LDA gives a free-standing 2D crystal of CdO$_{2}$Pb (remark: doubtful) an electron affinity of 2.82 eV.

HSE06@PBE predicts that a free-standing 2D crystal of MoS$_{2}$SeTeW (uniaxially strained by -0.8% along a shortest lattice vector) (remark: doubtful) has an electron affinity of 4.13 eV.

LDA gives a free-standing 2D crystal of As$_{3}$Bi$_{2}$Br$_{3}$Ga$_{2}$ (at the lattice parameters of Bi$_{2}$In$_{2}$As$_{3}$Br$_{3}$) (remark: doubtful) an electron affinity of 5.16 eV.

PBEsol+SOC predicts that a sheet of WSeS (+2.25% uniaxial strain along a shortest lattice vector) (remark: doubtful) has an electron affinity of 3.85 eV.